cubic Ba3SrTa2Mo2O12 (Pn-3m)
functional: r2SCAN, by a search for non-collinear orders
M_tot (noncollinear): 0.00 μB per formula unit

hexagonal MnRh2O5H (P-6m2)
functional: r2SCAN+rVV10, by a search for non-collinear orders
M_tot (noncollinear): 0.00 μB per formula unit

cubic Cs2SrFe12O20 (Fm-3)
functional: r2SCAN+U, by a search for non-collinear orders
M_tot (noncollinear): 0.00 μB per formula unit

triclinic Nb2V5O10 (P-1)
functional: r2SCAN, by a search for non-collinear orders
M_tot (noncollinear): 0.00 μB per formula unit